| Compound | Symmetry | Case | Method | Remark | Highest phonon wavenumber at q = 0 (without LO–TO splitting) [cm⁻¹] |
|---|---|---|---|---|---|
| Sn2SSe | P4/mmm | -0.8% uniaxial strain along [100] | WC | without LO-TO splitting | 100 |